With r2SCAN, we obtain for LuNbOS₃ (C2, no. 5) a theoretical density of 5.252 g/cm^3, an average nearest-neighbor distance of 2.246 Å, a lattice parameter a of 7.849 Å, a cell parameter along the b axis of 15.07 Å, a unit-cell parameter c of 5.482 Å and a conventional-cell β of 132.2 degrees.